amorphous InGaZnO4, In atom (neighbours O at 2.15, 2.15, 2.28, 2.28 and 2.43 Å; nearest metal Zn at 2.98 Å; 1.89 Å from the defect) with the most spin in its sphere at an O vacancy (charge +1; the missing O was bonded to 1 In, 1 Ga and 1 Zn; nearest metals In at 1.9 Å, Zn at 2.1 Å, Ga at 2.3 Å, In at 3.0 Å and In at 3.4 Å) / DFT (r2SCAN) (remark: not checked against measurements; a learned potential made the glass; it may ionize in a larger cell; this method's Ga and In couplings were 30 to 70% too small in two measured radicals; the isotropic part lacks core polarization; this form is never the stable one in HSE06) / ¹¹⁵In Fermi contact hyperfine coupling: 3429 MHz / principal value of A(¹¹⁵In) with the smallest magnitude: 3383 MHz / second-strongest principal hyperfine coupling to the indium-115 nucleus: 3385 MHz / largest-magnitude eigenvalue of the In-115 hyperfine matrix: 3520 MHz